Simulation summary

Compound, System, Functional, Remark, Result
cyclic adsorbate cyclo[CCHCH(O)CH₂CH₂CH] on a W(110) slab, -, rev-vdW-DF2, this method missed its lab check, "formation energy taking H₂O(g), CH₄(g) and H₂(g) as reference states 3.51 eV"
F interstitial in amorphous In-Ga-O (In:Ga = 1:5), "fluoride site at q = -1, F–Ga bond lengths 1.98 and 2.04 Å, Fermi level at the CBM, referenced to ½F₂", DFT (r2SCAN), a learned potential made the glass; not checked against measurements; one site in one model, charged-state formation energy (q = -1) -3.19 eV
Ir(CH3C(O)CHC(CH2)O)(acac) adsorbed on Al/Ir-terminated IrAl(110), acac: acetylacetonate, optB88-vdW//rev-vdW-DF2, the same calculation in rev-vdW-DF2 missed its lab check, "formation energy referenced to solid Ir and gas-phase CH₄, H₂O and H₂ 9.33 eV"
F interstitial in amorphous In-Ga-Zn-O (In:Ga:Zn = 3:1:1), "site occupied as fluoride at defect charge -1, F lying 2.20 and 2.23 Å from two In cations and 2.25 Å from one Zn, electron chemical potential at the CBM, ½F₂ reference state", hybrid DFT (HSE06), a learned potential made the glass; not checked against measurements; one site in one model, charged-state formation energy (q = -1) -2.59 eV
SiH₃SiH₂ on Ir(111) with 13.6 preadsorbed F atoms per nm², lateral cell area: 1.03 nm², RPBE//rev-vdW-DF2, the same calculation in rev-vdW-DF2 missed its lab check on clean surfaces, formation energy referenced to gas-phase SiH₄ and H₂ -0.55 eV
cyclo[C(CH3)CH2CH2CHCH] adsorbed on Sc/Si-terminated ScSi(010) (axes c < a < b), -, optB88-vdW//rev-vdW-DF2, the same calculation in rev-vdW-DF2 missed its lab check; the program warned about an electronic state, formation energy referenced to gas-phase CH₄ and H₂ 4.43 eV
CCO/Mo(111), -, optB88-vdW//rev-vdW-DF2, the same calculation in rev-vdW-DF2 missed its lab check, "formation energy taking CH₄(g), H₂O(g) and H₂(g) as reference states 1.38 eV"
atomic C adsorbed on Mo/Si-terminated tetragonal MoSi2(110), -, RPBE//rev-vdW-DF2, the same calculation in rev-vdW-DF2 missed its lab check, formation energy referenced to gas-phase CH₄ and H₂ 1.77 eV